Calculated properties

Calculations on a neutral Pt_Al center in Pt6PdAl [P4/mmm] (32-site supercell, all Δμ = 0 relative to the elemental phases) with r²SCAN yield a formation energy of 2.85 eV.

Calculations on a neutral H_i center in ordered Sn0.4Si0.6 [Cm] (silicon-rich, 30 atoms/cell) with r²SCAN+SOC (remark: doubtful: it includes the strain energy of another functional's geometry) yield a formation energy of 1.23 eV.

Calculations on a neutral Vac_Se center (site 6 of 6) in MgCd2Se3 [Cm] (24-site supercell, all Δμ = 0 relative to the elemental phases) with PBEsol+D3(BJ) (remark: doubtful: it includes the strain energy of another functional's geometry) yield a formation energy of 3.28 eV.

With r²SCAN+SOC, we obtain for a neutral Vac_Ga center in BaZn3Ga [I4mm] (25-site supercell, all Δμ = 0 relative to the elemental phases) a formation energy of 0.96 eV.

With HSE, we obtain for a neutral Vac_Ru center (next to 6 Ru, 7 Si and 1 Ti) in TiRu6Si5 [C2/m] (36-site supercell, all Δμ = 0 relative to the elemental phases) (remark: doubtful: it includes the strain energy of another functional's geometry) a formation energy of 2.82 eV.

With HSE, we obtain for a neutral Yb-on-Cd antisite in YbCdGe [P31m] (27-atom cell, from the pure elements) (remark: doubtful: it includes the strain energy of another functional's geometry) a formation energy of 0.41 eV.

Calculations on a neutral Vac_W center (next to 4 Ta and 4 W) in ordered Ta0.5Nb0.5W1.75Mo0.25 [P3m1] (36-site supercell, all Δμ = 0 relative to the elemental phases) with GGA-PBEsol yield a formation energy of 4.11 eV.

Calculations on a neutral P vacancy (site 1 of 2) in Ga3NPAs [P3m1] (48-atom cell, from the pure elements) with MS-B86bl (remark: doubtful: it includes the strain energy of another functional's geometry) yield a formation energy of 2.74 eV.

With r²SCAN+rVV10, we obtain for a neutral Vac_Al center in MnCo2Al [P4/mmm] (32-site supercell, all Δμ = 0 relative to the elemental phases) (remark: doubtful: it includes the strain energy of another functional's geometry) a formation energy of 4.23 eV.

Calculations on a neutral Y vacancy in Mg3Y3PdAuCu [P3] (27-atom cell, from the pure elements) with AM05 (remark: doubtful: it includes the strain energy of another functional's geometry) yield a formation energy of 2.98 eV.

With rSCAN, we obtain for a neutral Se_Pt center (next to 3 S and 3 Se) in TiPt2S3Se3 [Cm] (27-site supercell, all Δμ = 0 relative to the elemental phases) (remark: doubtful: it includes the strain energy of another functional's geometry) a formation energy of 2.10 eV.

Calculations on a neutral In_As center (site 7 of 7) in ordered In0.875Al0.125P0.125As0.875 [Pmm2] (32-site supercell, all Δμ = 0 relative to the elemental phases) with DFT-LDA (remark: doubtful: it includes the strain energy of another functional's geometry) yield a formation energy of 1.87 eV.

With r²SCAN+SOC, we obtain for a neutral Y interstitial in Y2Pd4ZnSi3 [P-4m2] (30-atom cell, from the pure elements) (remark: doubtful: it includes the strain energy of another functional's geometry) a formation energy of 3.12 eV.

Calculations on a neutral Zn_Te center (site 1 of 2) in BeZnTe2 [Pmc2_1] (32-site supercell, all Δμ = 0 relative to the elemental phases) with r²SCAN+rVV10 yield a formation energy of 4.29 eV.

With HSE, we obtain for a neutral Rh vacancy in VRh3 [P63/mmc] (24-atom cell, V-rich) (remark: doubtful: it includes the strain energy of another functional's geometry) a formation energy of 2.25 eV.

With r²SCAN+D3(BJ), we obtain for a neutral Te_Se center (next to 3 Zr) in ordered Zr0.5Ti0.5SeTe [P3m1] (24-site supercell, all Δμ = 0 relative to the elemental phases) a formation energy of 0.91 eV.

With vdW-DF-C09, we obtain for a neutral As_Sb center (site 2 of 5) in Ga5Al2As2Sb5 [P1] (28-site supercell, all Δμ = 0 relative to the elemental phases) (remark: doubtful: it includes the strain energy of another functional's geometry) a formation energy of -0.46 eV.

Calculations on a neutral N_i center in Pt2Pd3Cu [P4/mmm] (54-site supercell, all Δμ = 0 relative to the elemental phases) with r²SCAN+rVV10 (remark: doubtful: it includes the strain energy of another functional's geometry) yield a formation energy of 1.50 eV.

Calculations on a neutral O vacancy (site 2 of 6) in Cd3InAlO6 [R3m] (33-atom cell, from the pure elements) with r²SCAN yield a formation energy of 2.54 eV.

Calculations on a neutral H interstitial in Ga3BNAs3 [P1] (32-atom cell, from the pure elements) with PET-OMat-S (machine-learned potential) yield a formation energy of -0.30 eV.

Calculations on a neutral H_i center in CsHgAlF6 [P312] (27-site supercell, all Δμ = 0 relative to the elemental phases) with r²SCAN+D3(BJ)-ATM (remark: doubtful: it includes the strain energy of another functional's geometry) yield a formation energy of 0.33 eV.

With r²SCAN, we obtain for a neutral Vac_Ba center in double perovskite Ba2CdTeO6 (30-site supercell, all Δμ = 0 relative to the elemental phases) a formation energy of 10.16 eV.

With rVV10, we obtain for a neutral Vac_Ge center (next to 6 Se) in ordered Sn0.5Ge0.5S0.75Se1.25 [P3m1] (36-site supercell, all Δμ = 0 relative to the elemental phases) a formation energy of 1.46 eV.

Calculations on a neutral Vac_Cd center (site 4 of 5) in Cd5ZnS3Se3 [Cm] (24-site supercell, all Δμ = 0 relative to the elemental phases) with r²SCAN yield a formation energy of 4.24 eV.

Calculations on a neutral Vac_Cu center (next to 5 Cu and 7 Pt) in Pt2Cu [P3m1] (platinum-rich, 36 atoms/cell) with GGA-PBEsol yield a formation energy of 1.03 eV.

With GGA-PBEsol, we obtain for a neutral Vac_Fe center (next to 2 Co, 4 Fe and 2 Mn) in MnFe6Co [I4/mmm] (32-site supercell, all Δμ = 0 relative to the elemental phases) a formation energy of 2.41 eV.

With HSE, we obtain for a neutral Vac_Sn center in Ag2HgSnS3Te [Cm] (32-site supercell, all Δμ = 0 relative to the elemental phases) a formation energy of 2.58 eV.

Calculations on a neutral Vac_In center in LaPd3In2 [P6_3/mmc] (36-site supercell, all Δμ = 0 relative to the elemental phases) with MS-B86bl (remark: doubtful: it includes the strain energy of another functional's geometry) yield a formation energy of 2.06 eV.

Calculations on a neutral O_i center in CaAuBi2 [P4/nmm] (32-site supercell, all Δμ = 0 relative to the elemental phases) with SevenNet-0 (machine-learned potential) yield a formation energy of -1.62 eV.

With HSE, we obtain for a neutral N_i center in Ti2AlC [R-3m] (28-site supercell, all Δμ = 0 relative to the elemental phases) (remark: doubtful: it includes the strain energy of another functional's geometry) a formation energy of -0.90 eV.

Calculations on a neutral S_Te center in a sheet of Bi2STeI2 (36-site supercell, all Δμ = 0 relative to the elemental phases) with GGA-PBEsol yield a formation energy of -0.34 eV.

Calculations on a neutral Vac_Ni center (next to 6 Al, 4 Ni and 2 Ti) in TiMoNi2Al4 [Pmm2] (32-site supercell, all Δμ = 0 relative to the elemental phases) with BLYP (remark: doubtful: it includes the strain energy of another functional's geometry) yield a formation energy of 0.86 eV.